formula	space group	functional	result	expt.
LiCa3Al6O12	R3m	r2SCAN	orientationally averaged coefficient of linear thermal expansion αL at 300 K from fully quasiharmonic r²SCAN calculations 3.9 ppm/°C; proportion of the positive part of the thermal expansion coefficient α at 300 K cancelled by phonons with Grüneisen parameter γ < 0, from the r2SCAN functional 29 %	-
ZnAs2	P41212	r2SCAN	density ρ 5.11 g/cm³; atomisation energy per atom 2.62 eV per atom	ZnAs2 (monoclinic, P21/c): density = 4.94 g/cm³
Rb3Au7(111) slab	Cmmm	r2SCAN	surface formation energy 0.5 J m⁻²	-
BaSrTh2V4O12	Pm	r2SCAN+U	maximum on-site magnetic moment 1.49 μ_B; volume magnetization μ0M 0.00 T; energy change from FM to the most stable non-FM ordering -15 meV per magnetic atom	-